α-cristobalite SiO2(101) surface with 4.9 single silanol groups per nm², C atom (bonded to H, N and 2 C; one of 4 alike) of intact adsorbed bis(N,N'-diisopropylacetamidinato)magnesium, coverage 0.61 per nm² / r2SCAN+rVV10 (remark: at best metastable, as a reacted form is lower) / d_C-H: 1.10 Å / d_C-N: 1.46 Å / d_min(C–C): 1.52 Å / longest C–C bond length: 1.53 Å / z coordinate relative to the highest non-hydrogen atom of the slab without adsorbate: 3.0 Å